DFT-r2SCAN predicts that Ag2Sr2PAs in P-6m2 has a formation energy from the elements of -0.9 eV/atom.
DFT-PBEsol predicts that Ti2PbO5 in Pmmn has a static εr of 26.